r2SCAN meta-GGA run on TiP-type HfAs (P63/mmc, No. 194), (11-20) surface plane, film thickness 9.4 Å finished: N(E) within ~0.2 eV of EF = 0.501 states/eV per atom
DFT (PBE) run on TiMo6 (C2/m), (100) surface, 8.9 Å film finished: N(E) within ~0.2 eV of EF = 0.735 states/eV per atom
DFT (PBEsol) run on cobalt chromium silicide CoCrSi2 (P21, No. 4) finished: N(E) within ~0.2 eV of EF = 0.788 states/eV per atom, near-EF spin polarization = -12.47 %, maximum atom-resolved spin moment = 0.408 μB
r²SCAN+rVV10 run on TiSi, (100) film, about 7 Å thick, with Hf for the outermost Ti finished: N(E) within ~0.2 eV of EF = 0.451 states/eV per atom
AM05 run on InAl3 intermetallic (P63/mmc, No. 194), (0001) surface plane, film thickness 7.7 Å (remark: doubtful) finished: N(E) within ~0.2 eV of EF = 0.540 states/eV per atom
optB86b-vdW run on WGeSi (I4mm), (110) surface, 11.6 Å film finished: N(E) within ~0.2 eV of EF = 0.638 states/eV per atom
DFT (PBE) run on Ga2NAs (P3m1, No. 156) finished: N(E) within ~0.2 eV of EF = 0.142 states/eV per atom
DFT-LDA run on WNb (Cmmm) finished: N(E) within ~0.2 eV of EF = 0.566 states/eV per atom, average Fermi velocity = 8.215 10⁵ m/s
r²SCAN+D3(BJ) run on 1T-vanadium disulfide, nanosheet, 4 ML finished: N(E) within ~0.2 eV of EF = 0.731 states/eV per atom
PW91 run on Pb, (0001) film, about 12 Å thick, with Li for the outermost Pb (remark: doubtful) finished: N(E) within ~0.2 eV of EF = 0.643 states/eV per atom
DFT (PBE) run on MoGeSi (I4mm), (100) surface, 8.2 Å film finished: N(E) within ~0.2 eV of EF = 0.664 states/eV per atom
r2SCAN meta-GGA run on CoPd intermetallic (P-3m1, No. 164), (10-10) surface plane, film thickness 9.1 Å finished: N(E) within ~0.2 eV of EF = 0.745 states/eV per atom, near-EF spin polarization = -64.46 %, maximum atom-resolved spin moment = 2.121 μB